Sr3CaN2Br2 in R-3m, rhombohedral | SevenNet-0 (machine-learned potential) | C44: 29.92 GPa | Poisson's ratio (Voigt–Reuss–Hill average): 0.254 | polycrystalline longitudinal elastic wave velocity v_l: 4.442 km/s | transverse wave speed c_T in a polycrystalline solid: 2.551 km/s | Debye temperature derived from elastic moduli: 292.5 K
In4TeSeS2 in R3m, rhombohedral | PET-MAD-S 1.6+D3(BJ) (machine-learned potential) | C44: 10.38 GPa | Poisson's ratio (Voigt–Reuss–Hill average): 0.277
Cs3PS3 in R3m, rhombohedral | BLYP (remark: doubtful: it relaxed to a cell whose proportions differ from the given one's by over 8%) | C44: 0.22 GPa
FrCdCl3 in P63/mmc, hexagonal | PET-MAD-S 1.6 (machine-learned potential) | C44: 4.26 GPa | Poisson's ratio (Voigt–Reuss–Hill average): 0.310
Hg3Zn3S4Se2 in P3m1, trigonal | Stillinger-Weber (force field) | C44: 24.14 GPa | Poisson's ratio (Voigt–Reuss–Hill average): 0.335 | polycrystalline longitudinal elastic wave velocity v_l: 4.162 km/s | transverse wave speed c_T in a polycrystalline solid: 2.072 km/s | Debye temperature derived from elastic moduli: 242.1 K
Pt3Ru3GeSi2 in P-62m, hexagonal | PET-OMAD-S (machine-learned potential) | C44: 65.69 GPa | Poisson's ratio (Voigt–Reuss–Hill average): 0.433
Ga6As5Sb in P3m1 | GFN1-xTB (tight binding) | C44: 22.01 GPa | Poisson's ratio (Voigt–Reuss–Hill average): 0.303 | H_V (empirical estimate): 3.854 GPa | polycrystalline longitudinal elastic wave velocity v_l: 4.214 km/s | transverse wave speed c_T in a polycrystalline solid: 2.241 km/s | Debye temperature derived from elastic moduli: 255.3 K
Al4P2AsSb in R3m, rhombohedral | PET-OMat-S (machine-learned potential) | C44: 30.89 GPa | Poisson's ratio (Voigt–Reuss–Hill average): 0.273 | H_V (empirical estimate): 5.343 GPa | polycrystalline longitudinal elastic wave velocity v_l: 5.932 km/s | transverse wave speed c_T in a polycrystalline solid: 3.315 km/s | Debye temperature derived from elastic moduli: 382.9 K